formula, symmetry, case, method, remark, result
GdTaO4, P2/c, -, DFT-r2SCAN, -, mean on site force constant (Gd) 216 N/m; mean on site force constant (Ta) 583 N/m; mean on site force constant (O) 226 N/m
O5Pb2W, C2/m, negative charge carriers (e⁻), r2SCAN with spin–orbit coupling, -, highest power factor over relaxation time (300 K) 6.2 ×10¹⁰ W/(m K² s); highest power factor over relaxation time (600 K) 14 ×10¹⁰ W/(m K² s); highest power factor over relaxation time (900 K) 18 ×10¹⁰ W/(m K² s)
Se3SnTe, P63mc, -, r2SCAN+rVV10, has imaginary modes; without LO-TO splitting, top optical phonon 211 cm-1
Cu4Na2S3, C2/m, holes, HSE06 with spin–orbit coupling, -, Seebeck coefficient at 300 K (doping 1e+18 per cm³) 487 μV/K; Seebeck coefficient at 300 K (doping 1e+19 per cm³) 293 μV/K; Seebeck coefficient at 300 K (doping 1e+20 per cm³) 126 μV/K; Seebeck coefficient at 300 K (doping 1e+21 per cm³) 23 μV/K
S8TiZr3, R-3m, -, HSE06 with spin–orbit coupling, -, "undoped Seebeck coefficient (a, 900 K) -169 μV/K; undoped Seebeck coefficient (c, 900 K) 386 μV/K"
BrNdS, P21/c, at a temperature of 600 K, r2SCAN+rVV10, -, lattice thermal conductivity 1.1 W/(m K); isotopically pure lattice thermal conductivity 1.1 W/(m K); lattice thermal conductivity in 100 nm grains 0.95 W/(m K); lattice thermal diffusivity 0.74 mm²/s; isochoric heat capacity 1.46 MJ/(m³ K); heat capacity weighted anharmonic linewidth percent of frequency 4.7
1T-S2Ti, -, -, HSE06 with spin–orbit coupling, -, undoped Seebeck coefficient with scattering by density of states (300 K) 882 μV/K; undoped Seebeck coefficient with scattering by density of states (600 K) 434 μV/K; undoped Seebeck coefficient with scattering by density of states (900 K) 287 μV/K
AlCl4Ga, Pnna, -, r2SCAN+rVV10, -, isochoric specific heat at 298 K 0.572 J/(g K)
GeO6V2, P-1, -, r2SCAN+U, -, mean on site force constant (Ge) 390 N/m; mean on site force constant (V) 364 N/m; mean on site force constant (O) 248 N/m
CuGeMn2S4, I-42m, -, DFT-r2SCAN, without LO-TO splitting, top optical phonon 313 cm-1
alpha-PbO2-type O2Sn, Pbcn, holes, r2SCAN with spin–orbit coupling, -, Seebeck coefficient at 900 K (doping 1e+18 per cm³) 929 μV/K; Seebeck coefficient at 900 K (doping 1e+19 per cm³) 731 μV/K; Seebeck coefficient at 900 K (doping 1e+20 per cm³) 533 μV/K; Seebeck coefficient at 900 K (doping 1e+21 per cm³) 334 μV/K
O4SnZr, I-4m2, -, DFT-r2SCAN, signs depend on the cell's orientation, piezoelectric strain coefficient (d15) -0.4 pC/N; piezoelectric strain coefficient (d31) -1.3 pC/N
trigonal Se, P3121, at a temperature of 600 K, r2SCAN+rVV10, -, cubic forces at classical thermal displacements percent of harmonic 28; four phonon percent of heat carrying phonons scattering 17; tunnelling percent of conductivity 7
Ge2Pd2Tb, I4/mmm, -, DFT-r2SCAN, -, highest phonon frequency 273 cm-1; mean phonon frequency 134 cm-1; Debye temperature of the mean phonon frequency 257 K; widest phonon gap 36 cm-1; zero point energy 24.9 meV/atom; isochoric specific heat at 298 K 0.231 J/(g K)
NOP, Cc, holes, HSE06 with spin–orbit coupling, -, Seebeck coefficient at 600 K (doping 1e+18 per cm³) 691 μV/K; Seebeck coefficient at 600 K (doping 1e+19 per cm³) 493 μV/K; Seebeck coefficient at 600 K (doping 1e+20 per cm³) 301 μV/K; Seebeck coefficient at 600 K (doping 1e+21 per cm³) 145 μV/K
BaAsF, Cmcm, at 300 K, r2SCAN+rVV10, "metallic, and in good metals electrons carry most of the heat; the lattice part leaves out scattering by electrons, so may be too high", lattice thermal conductivity within one 100 nm grain (a) 2.8 W/(m K); lattice thermal conductivity within one 100 nm grain (b) 1.8 W/(m K); lattice thermal conductivity within one 100 nm grain (c) 3.4 W/(m K)